formula & space group & system & theory & remark & result \\
\hline
CuBS2 & I-42d & -1% uniaxial strain along [110] & PBEsol & - & ΔE vs. the undeformed cell 0.845 meV atom⁻¹; uniaxial stress σ (positive in tension) -1.980 GPa \\
BaCu2O2 & I41/amd & +4.5% shear strain between [001] and [100] & rigid-ion Morse (force field) & - & ΔE vs. the undeformed cell 1.527 meV atom⁻¹; σ$_{shear}$ 0.680 GPa \\
CrB-type YGe & - & uniaxial [100] strain of -2.4% & HSE06 & doubtful & ΔE vs. the undeformed cell 5.138 meV atom⁻¹ \\
K$_3$HCl$_2$ & P-3m1 & uniaxial [11-20] strain of -0.75% & LDA & - & ΔE vs. the undeformed cell 0.093 meV atom⁻¹; uniaxial stress σ (positive in tension) -0.155 GPa \\
HfZrO4 & Pmmn & +0.75% shear strain between [010] and [100] & PET-MAD-S 1.6+D3(BJ) (machine-learned potential) & - & ΔE vs. the undeformed cell 0.365 meV atom⁻¹; σ$_{shear}$ 1.367 GPa \\
HfZrSi2O8 & I-4 & -1.2% biaxial strain in the (001) plane & PET-OMat-S (machine-learned potential) & - & ΔE vs. the undeformed cell 4.420 meV atom⁻¹; average of the two in-plane principal stresses (tension taken as positive) -6.016 GPa \\
dolomite MgCaC$_2$O$_6$ & R-3 & uniaxial [0001] strain of +1.5% & vdW-DF3-opt1 & - & ΔE vs. the undeformed cell 0.554 meV atom⁻¹; uniaxial stress σ (positive in tension) 1.269 GPa \\
In2Al2PAs3 & P3m1 & +2.4% biaxial strain in the (10-10) plane, other dimensions held & PBEsol & - & ΔE vs. the undeformed cell 13.35 meV atom⁻¹; average of the two in-plane principal stresses (tension taken as positive) 3.425 GPa \\